Crystal  Symmetry  Case  experiment  Method  Remark  Result
orthorhombic Ti3GaC  Cmcm  -2.4% [001] uniaxial strain, lateral dimensions fixed  -  DFT-HSE06  -  calculated bandgap 0.0 eV
SrPb4  I4/mmm  -  -  DFT-r2SCAN  -  crystallographic density Dx 8.566 g/cm3; ⟨dNN⟩ 3.283 angstrom; cell parameter a 4.896 angstrom; unit-cell parameter c 14.82 angstrom; mean first-shell distance ⟨R⟩ for the Pb site 3.256 angstrom
rhombohedral CsLaS2  R-3m  -  -  vdW-DF2  -  V/N 35 Å^3/atom
monoclinic Be2Ge2P3Sb  C2  -  -  DFT-PBEsol  doubtful: the gap is so narrow that the bands may be inverted  conduction-band effective mass 0.31 m₀
rhombohedral MgZrN2  R-3m  (0001) in-plane biaxial strain of +1%  -  DFT-r2SCAN  -  strain energy 3.504 meV/atom; average in-plane normal stress (+ tensile, − compressive) 5.065 GPa
rock-salt CdS  Fm-3m  ε_biax = +3% in the (111) plane, all other strains zero  unstrained CdS (P63mc): band gap 2.4 eV (295 K)  SCAN0  -  calculated smallest valence-to-conduction band gap at the same k-point 3.161 eV
tetragonal Li2PbGeSe4  I-42m  -  -  rev-vdW-DF2  -  hole conductivity effective mass (directional harmonic mean) 0.542 m₀; modulus of rigidity (Hill average) 16.48 GPa; Hill-averaged Young's modulus 43.02 GPa; stiffness matrix element C11 66.69 GPa; stiffness matrix element C12 25.83 GPa
tetragonal K2AlH5  P4/mmm  -  -  DFT-r2SCAN  -  E_form -0.3 eV atom⁻¹
tetragonal In2AlGaS4  I-42m  -  -  BEEF-vdW  -  conduction-band effective mass 0.25 m₀
BeHg4S3Te2  R3m  -  -  DFT-r2SCAN  -  calculated bandgap 0.0 eV
rhombohedral Sn3TeSe5  R3  -  -  HSE06+D3(BJ)  -  calculated bandgap 0.9 eV
K2SnSTe2  P3m1  -  -  SG4  -  density of states within about 0.2 eV of the Fermi energy 0.629 states/eV per atom
cubic HfNb3  Fm-3m  -  -  DFT-HSE06  -  density of states within about 0.2 eV of the Fermi energy 1.277 states/eV per atom; Fermi-surface average of vF 5.523 10⁵ m/s
AlRuGa  Pmmm  -  -  DFT-HSE06  -  bulk modulus 148 GPa
Si5C3Ge2  I-4m2  +1.6% biaxial strain in the (001) plane, other dimensions held  -  DFT-r2SCAN  -  density of states within about 0.2 eV of the Fermi energy 0.139 states/eV per atom; average in-plane normal stress (+ tensile, − compressive) 4.562 GPa
rhombohedral GaAl3AsSb3  R3m  -  -  DFT-r2SCAN  -  cell parameter a 4.274 angstrom; unit-cell parameter c 41.90 angstrom; crystallographic density Dx 4.441 g/cm3; ⟨dNN⟩ 2.587 angstrom